Within r2SCAN+D3(BJ), Ti2MoS4Se2 (space group P-6m2) (remark: without LO-TO splitting) is found to have a highest Γ-point phonon frequency of 410 cm^-1.

Within PET-OMat-S (machine-learned potential), Ag2In2SeS3 (space group Pm) is found to have an E_form of -0.38 eV/atom.

RuRh3 (space group P4/mmm) was studied in r²SCAN, where its e-ph resistivity at 300 K (I ∥ ab) equals 7.403 μΩ cm, its phonon-limited resistivity along the c axis at 300 K equals 8.311 μΩ cm, its electron-phonon mass enhancement parameter λ equals 0.521 and its electron mean free path at 300 K equals 5.663 nm.

InAl4P3As2 (space group I-4m2) was studied in PBEsol, where its E_form equals -0.45 eV/atom.